Calculated properties

Within phonons at Γ and the response to a field (r2SCAN), H4 Li2 Mg1 (space group Fd-3m, no. 227) (temperature: 600, bands: hse06, carriers: holes, doping: 21) is found to have an ε_s (AMSET input) of 10.4 and an effective POP energy of 124 meV.